DFT results

tetragonal ClLaO4Sb2 (space group P4/mmm) was studied in PBEsol (remark: without LO-TO splitting), where its highest zone-center phonon equals 520 cm-1.
cubic F6GeNb (space group Fm-3m) was studied in PET-MAD-S 1.6 (machine-learned potential) (remark: without LO-TO splitting), where its highest zone-center phonon equals 579 cm-1.
Within r²SCAN, Mn2Zr2CSn2 (space group I4/mmm) (remark: doubtful; without LO-TO splitting) is found to have a highest zone-center phonon of 567 cm-1.
orthorhombic AuBaSn (space group Pmmm) was studied in PBEsol (remark: without LO-TO splitting), where its highest zone-center phonon equals 153 cm-1.
C2Cl4N3Bi (space group Cmcm) was studied in rVV10 (remark: without LO-TO splitting), where its highest zone-center phonon equals 1463 cm-1.
monoclinic IrMo2O8W (space group P2/m) was studied in PET-MAD-S 1.6 (machine-learned potential) (remark: without LO-TO splitting), where its highest zone-center phonon equals 738 cm-1.
monoclinic Al3BInN5 (space group Cm) was studied in PET-OMat-S (machine-learned potential) (remark: without LO-TO splitting), where its highest zone-center phonon equals 911 cm-1.
Within rVV10, monoclinic NbS8Ta2Ti (space group P2/m) (remark: without LO-TO splitting) is found to have a highest zone-center phonon of 381 cm-1.